Calculated properties

| compound | symmetry | case | method | remark | calculated energy gap [eV] | lab value |
|---|---|---|---|---|---|---|
| WMoP₃Sb | Cm, no. 8 | - | BLYP | - | 0.00 | - |
| Ca3SnI8 | P3m1 | - | HSE06@PBE | - | 2.73 | - |
| stannite copper zinc tin sulfide | - | - | DFT-LDA | doubtful: the gap is so narrow that the bands may be crossed or inverted | 0.12 | - |
| CoNi₃Si₈ | C2/m, no. 12 | +1% [010] uniaxial strain | DFT-LDA | - | 0.00 | - |
| Mo₂S₂SeTe | P3m1, no. 156 | (0001) biaxial strain, ε = -3% | GW (G0W0 from LDA) | doubtful | 0.96 | - |
| Mo₇Ir₃ | P3m1, no. 156 | - | GGA-PBEsol | - | 0.00 | Mo7Ir3 (phase not stated): band gap = 0 eV (a metal, no gap) |
| GeTe | - | sheet | HSEsol | - | 0.86 | - |
| HfSiC₂ | P6₃mc, no. 186 | - | HSE | - | 1.66 | - |
| bismuth tantalate (BiTaO₄) | Cmmm, no. 65 | - | GGA-PBE | - | 1.89 | BiTaO4 (phase not stated): band gap = 2.7 eV |
| lead(II) selenide (PbSe) | - | 2D sheet | HSE | - | 2.56 | - |
| Ca₂CdH₆ | I4/mmm, no. 139 | - | AM05 | - | 0.00 | - |
| PtZrTaNbS₈ | P2/m, no. 10 | - | PBE+D3(BJ) | - | 0.00 | - |